Q: What does transition-state theory on optB88-vdW//r²SCAN+rVV10 give for tetrakis(tert-butoxo)hafnium adsorbed on a full inhibitor layer of aniline (bound by aniline → C6H6N* + ½ H2; 1.9 per nm²) on bare Ru(0001) surface (cell footprint 1.57 nm²) (remark: not checked against measurements; with estimated vibrations)?
A: The Arrhenius E_a for molecular desorption at 250 °C is 1.54 eV, the lg(k_des/s⁻¹), molecular desorption, T = 150 °C is 3.8, the lg(k_des/s⁻¹), molecular desorption, T = 250 °C is 7.3 and the lg(k_des/s⁻¹), molecular desorption, T = 350 °C is 9.7.

Q: What does transition-state theory on HSE06-D3(BJ)//r²SCAN+rVV10 give for tetrakis(ethylmethylamido)hafnium adsorbed on amorphous SiO2 with 4.1×10¹⁴ OH/cm² (cell footprint 1.45 nm²) (remark: not checked against measurements; one patch of a glass that a learned potential made; the slab has a lower form)?
A: The Arrhenius E_a for molecular desorption at 250 °C is 1.39 eV, the lg(k_des/s⁻¹), molecular desorption, T = 150 °C is 5.3, the lg(k_des/s⁻¹), molecular desorption, T = 250 °C is 8.5, the lg(k_des/s⁻¹), molecular desorption, T = 350 °C is 10.7 and the lg(k_des/s⁻¹), molecular desorption, T = 450 °C is 12.2.

Q: What does transition-state theory on rev-vdW-DF2//r²SCAN+rVV10 give for methanethiol adsorbed on amorphous Al2O3 with 7.2×10¹⁴ OH/cm² (cell footprint 1.11 nm²) (remark: not checked against measurements; one patch of a glass that a learned potential made; the slab has a lower form)?
A: The Arrhenius E_a for molecular desorption at 250 °C is 0.61 eV, the lg(k_des/s⁻¹), molecular desorption, T = 150 °C is 9.3, the lg(k_des/s⁻¹), molecular desorption, T = 250 °C is 10.8, the lg(k_des/s⁻¹), molecular desorption, T = 350 °C is 11.7 and the lg(k_des/s⁻¹), molecular desorption, T = 450 °C is 12.3.

Q: What does transition-state theory on rev-vdW-DF2//r²SCAN+rVV10 give for MoCl5 adsorbed on a full inhibitor layer of pentanenitrile (bound by BuCN → C5H8N* + ½ H2; 2.7 per nm²), less one molecule per cell, on bare W(110) surface (cell footprint 1.48 nm²) (remark: not checked against measurements; its electronic state is in doubt; with estimated vibrations)?
A: The Arrhenius E_a for molecular desorption at 400 °C is 4.28 eV, the lg(k_des/s⁻¹), molecular desorption, T = 250 °C is -22.6, the lg(k_des/s⁻¹), molecular desorption, T = 400 °C is -13.4 and the lg(k_des/s⁻¹), molecular desorption, T = 550 °C is -7.5.

Q: What does transition-state theory on HSE06-D3(BJ)//r²SCAN+rVV10 give for dichlorobis(cyclopentadienyl)hafnium adsorbed on a full inhibitor layer of butanethiol (bound by BuSH + OH* → C4H9S* + H2O; 3.3 per nm²), less one molecule per cell, on amorphous HfO2 with 6.7 OH per nm² (1.19 nm² cell) (remark: not checked against measurements; one patch of a glass that a learned potential made; with estimated vibrations)?
A: The Arrhenius E_a for molecular desorption at 250 °C is 0.82 eV, the lg(k_des/s⁻¹), molecular desorption, T = 150 °C is 7.9, the lg(k_des/s⁻¹), molecular desorption, T = 250 °C is 9.8 and the lg(k_des/s⁻¹), molecular desorption, T = 350 °C is 11.0.

Task: estimate the transition-state theory on rev-vdW-DF2//r²SCAN+rVV10 result for (dimethylamino)trimethylsilane adsorbed on clean TiN(100) surface (cell footprint 1.16 nm²) (remark: not checked against measurements).
Answer: Arrhenius E_a for molecular desorption at 250 °C 0.88 eV, lg(k_des/s⁻¹), molecular desorption, T = 150 °C 8.9, lg(k_des/s⁻¹), molecular desorption, T = 250 °C 10.9, lg(k_des/s⁻¹), molecular desorption, T = 350 °C 12.2 and lg(k_des/s⁻¹), molecular desorption, T = 450 °C 13.2

Task: estimate the transition-state theory on HSE06-D3(BJ)//r²SCAN+rVV10 result for MoO2Cl2 adsorbed on a full inhibitor layer of bis(dimethylamino)dimethylsilane (bound by SiMe2(NMe2)2 + H* → SiC4H12N* + C2H7N; 2.0 per nm²), less one molecule per cell, on β-phase Si3N4(0001) covered by 6.0 OH and 6.0 NH per nm² (cell footprint 1.50 nm²) (remark: not checked against measurements; the slab has a lower form; with estimated vibrations).
Answer: Arrhenius E_a for molecular desorption at 400 °C 1.03 eV, lg(k_des/s⁻¹), molecular desorption, T = 250 °C 7.1, lg(k_des/s⁻¹), molecular desorption, T = 400 °C 9.4 and lg(k_des/s⁻¹), molecular desorption, T = 550 °C 10.8

Q: What does transition-state theory on r²SCAN+rVV10 give for trichloro(cyclopentadienyl)hafnium adsorbed on a full inhibitor layer of acetylacetone (enol) (bound by Hacac → C5H7O2* + ½ H2; 2.7 per nm²), less one molecule per cell, on bare Cu(111) (1.48 nm² cell) (remark: not checked against measurements; the inhibitors move aside, over an unknown barrier; with estimated vibrations)?
A: The Arrhenius E_a for molecular desorption at 250 °C is 1.06 eV, the log₁₀ of the Arrhenius prefactor for desorption of the intact molecule, in s⁻¹, at 250 °C is 18.2, the lg(k_des/s⁻¹), molecular desorption, T = 150 °C is 5.6, the lg(k_des/s⁻¹), molecular desorption, T = 250 °C is 8.0 and the lg(k_des/s⁻¹), molecular desorption, T = 350 °C is 9.6.